Simulation summary

formula; space group; functional; result; experiment
F5Rb2Y; Cmcm; r2SCAN; "calculated density 3.92 g/cc; energy above the convex hull of competing phases 18 meV/atom; cohesive energy E_c 4.98 eV per atom"; -
Hf2BC; Cmcm; r2SCAN; "calculated density 12.28 g/cc; energy above the convex hull of competing phases 45 meV/atom; cohesive energy E_c 7.57 eV per atom; DOS(E_F) 0.27 per eV per atom"; -
Li6BAs3; R-3c; r2SCAN+D4; "calculated density 2.79 g/cc; energy above the convex hull of competing phases 149 meV/atom"; -
NiSb3Zr5; P6_3/mcm; r2SCAN; "calculated density 7.86 g/cc; energy above the convex hull of competing phases -38 meV/atom; cohesive energy E_c 5.32 eV per atom; DOS(E_F) 0.68 per eV per atom"; -
Ga4In2O9; C2/m; r2SCAN; "calculated density 6.17 g/cc; energy above the convex hull of competing phases 9 meV/atom; cohesive energy E_c 4.78 eV per atom"; -
HfLiRh2; Fm-3m; r2SCAN; "calculated density 10.96 g/cc; energy above the convex hull of competing phases -51 meV/atom; cohesive energy E_c 5.44 eV per atom; DOS(E_F) 0.42 per eV per atom"; -
CuGeHLa; P-3m1; r2SCAN; "calculated density 6.78 g/cc; energy above the convex hull of competing phases 34 meV/atom; cohesive energy E_c 4.15 eV per atom; DOS(E_F) 0.47 per eV per atom"; -
simple cubic As; -; r2SCAN; "calculated density 6.28 g/cc; cohesive energy E_c 2.71 eV per atom; DOS(E_F) 0.394 per eV per atom"; "As (R-3m): cohesive energy = 302 kJ/mol (atomisation energy); As (arsenic, R-3m): density = 5.776 g/cm³ (299 K, X-ray density)"
CaBe2P2; P-3m1; r2SCAN; "calculated density 2.49 g/cc; energy above the convex hull of competing phases -121 meV/atom; cohesive energy E_c 4.16 eV per atom"; -
AgBaBi3; I4mm; r2SCAN; "calculated density 8.59 g/cc; energy above the convex hull of competing phases 96 meV/atom; cohesive energy E_c 2.73 eV per atom; DOS(E_F) 0.37 per eV per atom"; -
LuCuSeS; P3m1; r2SCAN; "calculated density 7.05 g/cc; energy above the convex hull of competing phases 26 meV/atom; cohesive energy E_c 4.87 eV per atom"; -
Cd2O4Rb2Sr; C2/m; r2SCAN; "calculated density 5.07 g/cc; energy above the convex hull of competing phases -5 meV/atom; cohesive energy E_c 3.51 eV per atom"; -
HfK3NaTe4; Pnma; r2SCAN+rVV10; "calculated density 3.98 g/cc; energy above the convex hull of competing phases 44 meV/atom; cohesive energy E_c 3.43 eV per atom"; -
Cu3TeI; P21; r2SCAN+rVV10; "calculated density 6.27 g/cc; cohesive energy E_c 3.28 eV per atom; DOS(E_F) 0.019 per eV per atom"; -
Ag2AlIO6; R3; r2SCAN; "calculated density 6.13 g/cc; cohesive energy E_c 3.78 eV per atom"; -
CsBeBr3; P63/mmc; r2SCAN+rVV10; "calculated density 3.90 g/cc; energy above the convex hull of competing phases 36 meV/atom; cohesive energy E_c 3.36 eV per atom"; -
AgCaPb; P-6m2; r2SCAN; "calculated density 7.63 g/cc; cohesive energy E_c 3.05 eV per atom; DOS(E_F) 0.201 per eV per atom"; -
TlNi2S3; P-3m1; r2SCAN; "calculated density 5.99 g/cc; energy above the convex hull of competing phases -13 meV/atom; cohesive energy E_c 3.86 eV per atom"; -
H4TaTi; I4_1/amd; r2SCAN; "calculated density 8.73 g/cc; energy above the convex hull of competing phases 1 meV/atom; cohesive energy E_c 4.01 eV per atom; DOS(E_F) 0.30 per eV per atom"; -
LiNbO3-type O3TiZn; R3c; r2SCAN; "calculated density 5.22 g/cc; energy above the convex hull of competing phases 35 meV/atom; cohesive energy E_c 5.56 eV per atom"; O3TiZn (R-3): density = 5.16 g/cm³
AgO6RbTa2; Fm-3m; LDA; calculated density 8.74 g/cc; -
LaBi3; Pm-3m; PBEsol; "calculated density 10.57 g/cc; DOS(E_F) 0.57 per eV per atom"; -
AsMgNi; P4/nmm; r2SCAN; "calculated density 5.68 g/cc; energy above the convex hull of competing phases 10 meV/atom; cohesive energy E_c 3.59 eV per atom; DOS(E_F) 0.51 per eV per atom"; -
CsSeO2F; P21/m; r2SCAN+rVV10; "calculated density 4.00 g/cc; energy above the convex hull of competing phases -10 meV/atom; cohesive energy E_c 3.71 eV per atom"; -
LiAg2Al5; R-3m; r2SCAN; "calculated density 4.60 g/cc; energy above the convex hull of competing phases 68 meV/atom; cohesive energy E_c 3.20 eV per atom; DOS(E_F) 0.31 per eV per atom"; -
BrHgI; Pmmn; r2SCAN+rVV10; "calculated density 6.23 g/cc; cohesive energy E_c 1.64 eV per atom"; -
Hf2S; P-3m1; r2SCAN; "calculated density 11.15 g/cc; energy above the convex hull of competing phases 30 meV/atom; cohesive energy E_c 6.37 eV per atom; DOS(E_F) 0.24 per eV per atom"; Hf2S (P63/mmc): density = 11 g/cm³ (x-ray)
AgBiSBr2; Cmcm; r2SCAN+D4; "calculated density 6.49 g/cc; energy above the convex hull of competing phases 0 meV/atom"; -
GaSe; P3m1; r2SCAN+D4; "calculated density 5.00 g/cc; energy above the convex hull of competing phases -90 meV/atom"; GaSe (hexagonal, P63/mmc): density = 5.03 g/cm³
CsIBr2; Pnma; r2SCAN+rVV10; "calculated density 4.41 g/cc; energy above the convex hull of competing phases -51 meV/atom; cohesive energy E_c 2.44 eV per atom"; density = 4.25 g/cm³ (298 K)
stephanite (Ag5S4Sb); -; r2SCAN; "calculated density 6.17 g/cc; energy above the convex hull of competing phases 9 meV/atom; cohesive energy E_c 3.04 eV per atom"; density = 6.2 g/cm³ (stephanite, specific gravity of mineral)
B2NaO6Ta; Pmn2_1; r2SCAN; "calculated density 4.06 g/cc; energy above the convex hull of competing phases 43 meV/atom; cohesive energy E_c 6.56 eV per atom"; -